{"compound": "germanium ditelluride", "space_group": "#122", "method": "r2SCAN+rVV10", "specific heat (300 K) [J g⁻¹ K⁻¹]": 0.220}
{"compound": "Tl2HfSe3", "space_group": "#11", "system": "at a temperature of 300 K", "method": "r2SCAN+rVV10", "50% thermal conductivity accumulation frequency [cm-1]": 23, "90% thermal conductivity accumulation frequency [cm-1]": 119}